Computed values

At the r²SCAN+rVV10 level, the band of the Si-H stretch of SiH3 bonded to O (the lower in wavenumber of 2 such; one mode per cell) at the reacting site before the step O-SiH3* + H2O → O-SiH2(OH)* + H2 (earlier: SiH3(NiPr2) binds at O-H and loses NiPr2 as HNiPr2) on OH-terminated α-cristobalite SiO2(101) with 4.9 single Si-OH groups per nm² (A_cell = 1.6 nm²) (remark: not checked against measurements) shows an infrared intensity (per cell, field normal to the surface) of 0.1 km/mol.
According to rev-vdW-DF2, the band of the rock of CH3 bonded to C (mixed with the rock of CH3 bonded to N; rock of CH2 bonded to C and N; the highest in wavenumber of 4 such; one mode per cell) at the reacting site after the step Hf(NEtMe)4 → Hf(NEtMe)3* + NEtMe* on clean (100) face of silicon with p(2×2)-ordered buckled dimers (A_cell = 1.2 nm²) (remark: not checked against measurements; the product may have lower forms) has an infrared intensity (per cell, field normal to the surface) of 1.2 km/mol.
According to DFT (PBEsol), the band of the bend of OH bonded to two Hf (the 3rd highest in wavenumber of 4 such; one mode per cell) at the reacting site before the step (O)2HfCl2* + H2O → (O)2HfCl(OH)* + HCl (earlier: HfCl4 binds at O-H and loses Cl as HCl, then the grafted group loses Cl as HCl to another O-H) on hydroxyl-terminated monoclinic HfO2(-111) with 2.3 terminal and 2.3 bridged OH per nm² (A_cell = 1.3 nm²) (remark: not checked against measurements; rough, from few k-points) has an infrared intensity (per cell, summed over both in-plane directions) of 150 km/mol.
According to DFT (PBEsol), the band of the antisymmetric N-H stretch of weakly hydrogen-bonded NH2 bonded to Si (one mode per cell) at the reacting site after the step N-H* + SiMe3Cl → N-SiMe2Cl* + CH4 on β-Si3N4(0001) (NH2: 6.0 nm⁻², NH: 6.0 nm⁻²) (A_cell = 1.5 nm²) (remark: not checked against measurements; the product may have lower forms) has an infrared intensity (per cell, field normal to the surface) of 31 km/mol.